Sn2TeS6 (P-31m, No. 162), p-type transport by r2SCAN + SOC (remark: The undoped crystal's own electrons and holes change the coefficient by 10 μV/K or more up to 10¹⁸ per cm³ at 900 K, and the second set's often at heavier doping and lower temperature too. Those values hang on the gap, and on giving electrons and holes the same relaxation time. r2SCAN usually makes a gap too narrow. HSE06 gives these bands a gap of 1.36 eV) -> Seebeck coefficient at room temperature and a carrier concentration of 1e+18 cm⁻³ 542 μV K⁻¹, Seebeck coefficient at room temperature and a carrier concentration of 1e+19 cm⁻³ 344 μV K⁻¹, Seebeck coefficient at room temperature and a carrier concentration of 1e+20 cm⁻³ 157 μV K⁻¹, Seebeck coefficient at room temperature and a carrier concentration of 1e+21 cm⁻³ 47 μV K⁻¹
ScInS2 (R-3m), electrons by HSE06 + SOC -> Seebeck coefficient at room temperature and a carrier concentration of 1e+18 cm⁻³ -546 μV K⁻¹, Seebeck coefficient at room temperature and a carrier concentration of 1e+19 cm⁻³ -349 μV K⁻¹, Seebeck coefficient at room temperature and a carrier concentration of 1e+20 cm⁻³ -164 μV K⁻¹, Seebeck coefficient at room temperature and a carrier concentration of 1e+21 cm⁻³ -47 μV K⁻¹
Sr5Bi2O2 (P4/mmm), holes by r2SCAN + SOC (remark: The undoped crystal's own electrons and holes change the coefficient by 10 μV/K or more up to 10¹⁸ per cm³ at 600 K and up to 10¹⁹ at 900 K, and the second set's often at heavier doping and lower temperature too. Those values hang on the gap, and on giving electrons and holes the same relaxation time. r2SCAN usually makes a gap too narrow. HSE06 gives these bands a gap of 0.63 eV) -> Seebeck coefficient at room temperature and a carrier concentration of 1e+18 cm⁻³ 295 μV K⁻¹, Seebeck coefficient at room temperature and a carrier concentration of 1e+19 cm⁻³ 130 μV K⁻¹, Seebeck coefficient at room temperature and a carrier concentration of 1e+20 cm⁻³ 61 μV K⁻¹
Ba3P4O13 (P-1), electrons by r2SCAN + SOC -> Seebeck coefficient at room temperature and a carrier concentration of 1e+18 cm⁻³ -407 μV K⁻¹, Seebeck coefficient at room temperature and a carrier concentration of 1e+19 cm⁻³ -216 μV K⁻¹, Seebeck coefficient at room temperature and a carrier concentration of 1e+20 cm⁻³ -71 μV K⁻¹
BeZnS2 (I-42d, No. 122), p-type transport by r2SCAN + SOC -> Seebeck coefficient at room temperature and a carrier concentration of 1e+18 cm⁻³ 567 μV K⁻¹, Seebeck coefficient at room temperature and a carrier concentration of 1e+19 cm⁻³ 372 μV K⁻¹, Seebeck coefficient at room temperature and a carrier concentration of 1e+20 cm⁻³ 198 μV K⁻¹, Seebeck coefficient at room temperature and a carrier concentration of 1e+21 cm⁻³ 71 μV K⁻¹
Ba4OCl6 (P63mc, No. 186), p-type transport by r2SCAN + SOC (remark: The holes are so heavy that they may hop rather than move in bands, which the calculation assumes) -> Seebeck coefficient at room temperature and a carrier concentration of 1e+18 cm⁻³ 751 μV K⁻¹, Seebeck coefficient at room temperature and a carrier concentration of 1e+19 cm⁻³ 552 μV K⁻¹, Seebeck coefficient at room temperature and a carrier concentration of 1e+20 cm⁻³ 354 μV K⁻¹, Seebeck coefficient at room temperature and a carrier concentration of 1e+21 cm⁻³ 161 μV K⁻¹
weinschenkite (YPO4·2H2O), p-type transport by r2SCAN + SOC (remark: The holes are so heavy that they may hop rather than move in bands, which the calculation assumes) -> Seebeck coefficient at room temperature and a carrier concentration of 1e+18 cm⁻³ 789 μV K⁻¹, Seebeck coefficient at room temperature and a carrier concentration of 1e+19 cm⁻³ 590 μV K⁻¹, Seebeck coefficient at room temperature and a carrier concentration of 1e+20 cm⁻³ 393 μV K⁻¹, Seebeck coefficient at room temperature and a carrier concentration of 1e+21 cm⁻³ 202 μV K⁻¹
BaSiTe3 (P-1, No. 2), p-type transport by r2SCAN + SOC (remark: The undoped crystal's own electrons and holes change the coefficient by 10 μV/K or more up to 10¹⁸ per cm³ at 900 K, and the second set's often at heavier doping and lower temperature too. Those values hang on the gap, and on giving electrons and holes the same relaxation time. r2SCAN usually makes a gap too narrow. HSE06 gives these bands a gap of 1.43 eV) -> Seebeck coefficient at room temperature and a carrier concentration of 1e+18 cm⁻³ 507 μV K⁻¹, Seebeck coefficient at room temperature and a carrier concentration of 1e+19 cm⁻³ 313 μV K⁻¹, Seebeck coefficient at room temperature and a carrier concentration of 1e+20 cm⁻³ 153 μV K⁻¹, Seebeck coefficient at room temperature and a carrier concentration of 1e+21 cm⁻³ 48 μV K⁻¹
paraelectric Al2BaO4, CB electrons by r2SCAN + SOC -> Seebeck coefficient at room temperature and a carrier concentration of 1e+18 cm⁻³ -394 μV K⁻¹, Seebeck coefficient at room temperature and a carrier concentration of 1e+19 cm⁻³ -204 μV K⁻¹, Seebeck coefficient at room temperature and a carrier concentration of 1e+20 cm⁻³ -67 μV K⁻¹
ScBiAg2Se4 (P2/m, No. 10), CB electrons by r2SCAN + SOC (remark: The undoped crystal's own electrons and holes change the coefficient by 10 μV/K or more up to 10¹⁸ per cm³ at 600 K and up to 10¹⁹ at 900 K, and the second set's often at heavier doping and lower temperature too. Those values hang on the gap, and on giving electrons and holes the same relaxation time. r2SCAN usually makes a gap too narrow. HSE06 gives these bands a gap of 0.70 eV) -> Seebeck coefficient at room temperature and a carrier concentration of 1e+18 cm⁻³ -410 μV K⁻¹, Seebeck coefficient at room temperature and a carrier concentration of 1e+19 cm⁻³ -241 μV K⁻¹, Seebeck coefficient at room temperature and a carrier concentration of 1e+20 cm⁻³ -138 μV K⁻¹, Seebeck coefficient at room temperature and a carrier concentration of 1e+21 cm⁻³ -43 μV K⁻¹
C12H16Br2N2Na2O7S2 (C2, No. 5), p-type transport by HSE06 + SOC (remark: The holes are so heavy that they may hop rather than move in bands, which the calculation assumes) -> Seebeck coefficient at room temperature and a carrier concentration of 1e+18 cm⁻³ 779 μV K⁻¹, Seebeck coefficient at room temperature and a carrier concentration of 1e+19 cm⁻³ 581 μV K⁻¹, Seebeck coefficient at room temperature and a carrier concentration of 1e+20 cm⁻³ 381 μV K⁻¹, Seebeck coefficient at room temperature and a carrier concentration of 1e+21 cm⁻³ 175 μV K⁻¹
cubic ZnO2, CB electrons by r2SCAN + SOC -> Seebeck coefficient at room temperature and a carrier concentration of 1e+18 cm⁻³ -775 μV K⁻¹, Seebeck coefficient at room temperature and a carrier concentration of 1e+19 cm⁻³ -576 μV K⁻¹, Seebeck coefficient at room temperature and a carrier concentration of 1e+20 cm⁻³ -378 μV K⁻¹, Seebeck coefficient at room temperature and a carrier concentration of 1e+21 cm⁻³ -181 μV K⁻¹
InTe (R-3m, No. 166), p-type transport by HSE06 + SOC -> Seebeck coefficient at room temperature and a carrier concentration of 1e+18 cm⁻³ 349 μV K⁻¹, Seebeck coefficient at room temperature and a carrier concentration of 1e+19 cm⁻³ 169 μV K⁻¹, Seebeck coefficient at room temperature and a carrier concentration of 1e+20 cm⁻³ 54 μV K⁻¹
TaLa3O7 (P-1, No. 2), CB electrons by r2SCAN + SOC -> Seebeck coefficient at room temperature and a carrier concentration of 1e+18 cm⁻³ -643 μV K⁻¹, Seebeck coefficient at room temperature and a carrier concentration of 1e+19 cm⁻³ -445 μV K⁻¹, Seebeck coefficient at room temperature and a carrier concentration of 1e+20 cm⁻³ -248 μV K⁻¹, Seebeck coefficient at room temperature and a carrier concentration of 1e+21 cm⁻³ -72 μV K⁻¹
Mg6Ge2Si (Immm), holes by r2SCAN + SOC (remark: The undoped crystal's own electrons and holes change the coefficient by 10 μV/K or more up to 10¹⁹ per cm³ at 600 K and up to 10²⁰ at 900 K, and the second set's often at heavier doping and lower temperature too. Those values, of which some even have their sign reversed, hang on the gap, and on giving electrons and holes the same relaxation time. r2SCAN usually makes a gap too narrow. HSE06 gives these bands a gap of 0.47 eV) -> Seebeck coefficient at room temperature and a carrier concentration of 1e+18 cm⁻³ 524 μV K⁻¹, Seebeck coefficient at room temperature and a carrier concentration of 1e+19 cm⁻³ 330 μV K⁻¹, Seebeck coefficient at room temperature and a carrier concentration of 1e+20 cm⁻³ 159 μV K⁻¹, Seebeck coefficient at room temperature and a carrier concentration of 1e+21 cm⁻³ 47 μV K⁻¹
Ga2Sr3N4 (Pnna, No. 52), CB electrons by r2SCAN + SOC -> Seebeck coefficient at room temperature and a carrier concentration of 1e+18 cm⁻³ -329 μV K⁻¹, Seebeck coefficient at room temperature and a carrier concentration of 1e+19 cm⁻³ -149 μV K⁻¹, Seebeck coefficient at room temperature and a carrier concentration of 1e+20 cm⁻³ -41 μV K⁻¹
PbSe2 (Pa-3, No. 205), CB electrons by HSE06 + SOC -> Seebeck coefficient at room temperature and a carrier concentration of 1e+18 cm⁻³ -205 μV K⁻¹, Seebeck coefficient at room temperature and a carrier concentration of 1e+19 cm⁻³ -81 μV K⁻¹, Seebeck coefficient at room temperature and a carrier concentration of 1e+20 cm⁻³ -99 μV K⁻¹, Seebeck coefficient at room temperature and a carrier concentration of 1e+21 cm⁻³ -81 μV K⁻¹
ScAs3S6 (P21/m, No. 11), CB electrons by r2SCAN + SOC (remark: The undoped crystal's own electrons and holes change the coefficient by 10 μV/K or more up to 10¹⁸ per cm³ at 900 K, and the second set's often at heavier doping and lower temperature too. Those values hang on the gap, and on giving electrons and holes the same relaxation time. r2SCAN usually makes a gap too narrow. HSE06 gives these bands a gap of 1.25 eV) -> Seebeck coefficient at room temperature and a carrier concentration of 1e+18 cm⁻³ -498 μV K⁻¹, Seebeck coefficient at room temperature and a carrier concentration of 1e+19 cm⁻³ -302 μV K⁻¹, Seebeck coefficient at room temperature and a carrier concentration of 1e+20 cm⁻³ -120 μV K⁻¹, Seebeck coefficient at room temperature and a carrier concentration of 1e+21 cm⁻³ -19 μV K⁻¹
thortveitite-type Sc2Ge2O7 (C2/m), electrons by r2SCAN + SOC -> Seebeck coefficient at room temperature and a carrier concentration of 1e+18 cm⁻³ -625 μV K⁻¹, Seebeck coefficient at room temperature and a carrier concentration of 1e+19 cm⁻³ -427 μV K⁻¹, Seebeck coefficient at room temperature and a carrier concentration of 1e+20 cm⁻³ -236 μV K⁻¹, Seebeck coefficient at room temperature and a carrier concentration of 1e+21 cm⁻³ -90 μV K⁻¹
AgInO5Se (C2/c, No. 15), CB electrons by HSE06 + SOC -> Seebeck coefficient at room temperature and a carrier concentration of 1e+18 cm⁻³ -358 μV K⁻¹, Seebeck coefficient at room temperature and a carrier concentration of 1e+19 cm⁻³ -172 μV K⁻¹, Seebeck coefficient at room temperature and a carrier concentration of 1e+20 cm⁻³ -49 μV K⁻¹
AsSe2 (C2/m), electrons by HSE06 + SOC -> Seebeck coefficient at room temperature and a carrier concentration of 1e+18 cm⁻³ -400 μV K⁻¹, Seebeck coefficient at room temperature and a carrier concentration of 1e+19 cm⁻³ -210 μV K⁻¹, Seebeck coefficient at room temperature and a carrier concentration of 1e+20 cm⁻³ -70 μV K⁻¹, Seebeck coefficient at room temperature and a carrier concentration of 1e+21 cm⁻³ -36 μV K⁻¹
Ca7H12Cl2 (P-6, No. 174), CB electrons by r2SCAN + SOC -> Seebeck coefficient at room temperature and a carrier concentration of 1e+18 cm⁻³ -721 μV K⁻¹, Seebeck coefficient at room temperature and a carrier concentration of 1e+19 cm⁻³ -523 μV K⁻¹, Seebeck coefficient at room temperature and a carrier concentration of 1e+20 cm⁻³ -327 μV K⁻¹, Seebeck coefficient at room temperature and a carrier concentration of 1e+21 cm⁻³ -147 μV K⁻¹
Pr2O2S (P-3m1, No. 164), CB electrons by r2SCAN + SOC -> Seebeck coefficient at room temperature and a carrier concentration of 1e+18 cm⁻³ -500 μV K⁻¹, Seebeck coefficient at room temperature and a carrier concentration of 1e+19 cm⁻³ -304 μV K⁻¹, Seebeck coefficient at room temperature and a carrier concentration of 1e+20 cm⁻³ -129 μV K⁻¹, Seebeck coefficient at room temperature and a carrier concentration of 1e+21 cm⁻³ -33 μV K⁻¹
ReO3-type WO3, CB electrons by r2SCAN + SOC (remark: The undoped crystal's own electrons and holes change the coefficient by 10 μV/K or more up to 10¹⁹ per cm³ at 900 K, and the second set's often at heavier doping and lower temperature too. Those values hang on the gap, and on giving electrons and holes the same relaxation time. r2SCAN usually makes a gap too narrow. HSE06 gives these bands a gap of 1.51 eV) -> Seebeck coefficient at room temperature and a carrier concentration of 1e+18 cm⁻³ -414 μV K⁻¹, Seebeck coefficient at room temperature and a carrier concentration of 1e+19 cm⁻³ -227 μV K⁻¹, Seebeck coefficient at room temperature and a carrier concentration of 1e+20 cm⁻³ -112 μV K⁻¹, Seebeck coefficient at room temperature and a carrier concentration of 1e+21 cm⁻³ -43 μV K⁻¹
SrZnOTe (P63mc), holes by HSE06 + SOC -> Seebeck coefficient at room temperature and a carrier concentration of 1e+18 cm⁻³ 431 μV K⁻¹, Seebeck coefficient at room temperature and a carrier concentration of 1e+19 cm⁻³ 240 μV K⁻¹, Seebeck coefficient at room temperature and a carrier concentration of 1e+20 cm⁻³ 87 μV K⁻¹, Seebeck coefficient at room temperature and a carrier concentration of 1e+21 cm⁻³ 16 μV K⁻¹
GaH2P3O10·2H2O (P2/c, No. 13), p-type transport by HSE06 + SOC (remark: The holes are so heavy that they may hop rather than move in bands, which the calculation assumes) -> Seebeck coefficient at room temperature and a carrier concentration of 1e+18 cm⁻³ 699 μV K⁻¹, Seebeck coefficient at room temperature and a carrier concentration of 1e+19 cm⁻³ 501 μV K⁻¹, Seebeck coefficient at room temperature and a carrier concentration of 1e+20 cm⁻³ 302 μV K⁻¹, Seebeck coefficient at room temperature and a carrier concentration of 1e+21 cm⁻³ 102 μV K⁻¹
chalcopyrite SnZnAs2, CB electrons by r2SCAN + SOC (remark: The undoped crystal's own electrons and holes change the coefficient by 10 μV/K or more up to 10¹⁸ per cm³ at 900 K, and the second set's often at heavier doping and lower temperature too. Those values hang on the gap, and on giving electrons and holes the same relaxation time. r2SCAN usually makes a gap too narrow. HSE06 gives these bands a gap of 0.71 eV) -> Seebeck coefficient at room temperature and a carrier concentration of 1e+18 cm⁻³ -95 μV K⁻¹, Seebeck coefficient at room temperature and a carrier concentration of 1e+19 cm⁻³ -36 μV K⁻¹
Mg2V2O7 (C2/c), electrons by r2SCAN + SOC -> Seebeck coefficient at room temperature and a carrier concentration of 1e+18 cm⁻³ -728 μV K⁻¹, Seebeck coefficient at room temperature and a carrier concentration of 1e+19 cm⁻³ -530 μV K⁻¹, Seebeck coefficient at room temperature and a carrier concentration of 1e+20 cm⁻³ -331 μV K⁻¹, Seebeck coefficient at room temperature and a carrier concentration of 1e+21 cm⁻³ -136 μV K⁻¹
alpha'-Sr2SiO4 (Pnma, No. 62), CB electrons by r2SCAN + SOC -> Seebeck coefficient at room temperature and a carrier concentration of 1e+18 cm⁻³ -390 μV K⁻¹, Seebeck coefficient at room temperature and a carrier concentration of 1e+19 cm⁻³ -201 μV K⁻¹, Seebeck coefficient at room temperature and a carrier concentration of 1e+20 cm⁻³ -62 μV K⁻¹
InGa2As3 (Cc), holes by HSE06 + SOC -> Seebeck coefficient at room temperature and a carrier concentration of 1e+18 cm⁻³ 432 μV K⁻¹, Seebeck coefficient at room temperature and a carrier concentration of 1e+19 cm⁻³ 241 μV K⁻¹, Seebeck coefficient at room temperature and a carrier concentration of 1e+20 cm⁻³ 96 μV K⁻¹, Seebeck coefficient at room temperature and a carrier concentration of 1e+21 cm⁻³ 38 μV K⁻¹
TaSrSbO6 (P-31c, No. 163), p-type transport by HSE06 + SOC (remark: The holes are so heavy that they may hop rather than move in bands, which the calculation assumes) -> Seebeck coefficient at room temperature and a carrier concentration of 1e+18 cm⁻³ 796 μV K⁻¹, Seebeck coefficient at room temperature and a carrier concentration of 1e+19 cm⁻³ 598 μV K⁻¹, Seebeck coefficient at room temperature and a carrier concentration of 1e+20 cm⁻³ 400 μV K⁻¹, Seebeck coefficient at room temperature and a carrier concentration of 1e+21 cm⁻³ 208 μV K⁻¹
Zr6O11 (Pmm2, No. 25), p-type transport by HSE06 + SOC -> Seebeck coefficient at room temperature and a carrier concentration of 1e+18 cm⁻³ 547 μV K⁻¹, Seebeck coefficient at room temperature and a carrier concentration of 1e+19 cm⁻³ 349 μV K⁻¹, Seebeck coefficient at room temperature and a carrier concentration of 1e+20 cm⁻³ 152 μV K⁻¹, Seebeck coefficient at room temperature and a carrier concentration of 1e+21 cm⁻³ 27 μV K⁻¹